[r2SCAN] AgCaLa (space group #189): calcium site moment = 0.06 Bohr magnetons, lanthanum site moment = 0.26 Bohr magnetons
[r2SCAN] Co2FePt9 (space group #123): iron site moment = 3.56 Bohr magnetons, cobalt site moment = 2.29 Bohr magnetons
[r2SCAN] FePd5Pt6 (space group #65): iron site moment = 3.57 Bohr magnetons
[r²SCAN+U] cobaltarthurite (CoFe2(AsO4)2(OH)2·4H2O): cobalt site moment = 2.62 Bohr magnetons
[r2SCAN] Ni15PdSb4 (space group #123): palladium site moment = 0.16 Bohr magnetons
[r2SCAN] Co2FeNb (space group #123): niobium site moment = 0.04 Bohr magnetons, iron site moment = 3.24 Bohr magnetons, cobalt site moment = 1.73 Bohr magnetons
[r2SCAN] CuNaS3U (space group #63): copper site moment = -0.05 Bohr magnetons, uranium site moment = 1.94 Bohr magnetons
[r²SCAN+rVV10] VOTe (space group Pmmn): vanadium site moment = 1.37 Bohr magnetons, oxygen site moment = -0.04 Bohr magnetons, tellurium site moment = -0.19 Bohr magnetons
[r2SCAN] In2Ni3Te2 (space group #166): nickel site moment = 0.12 Bohr magnetons
[r2SCAN] Co4CuHf (space group #216): hafnium site moment = -0.34 Bohr magnetons, cobalt site moment = 1.72 Bohr magnetons, copper site moment = -0.04 Bohr magnetons
[r2SCAN] CaFeNP (space group #129): iron site moment = 1.55 Bohr magnetons, nitrogen site moment = -0.03 Bohr magnetons
[r2SCAN] EuCm3(PO4)4 (space group #8): europium site moment = 5.99 Bohr magnetons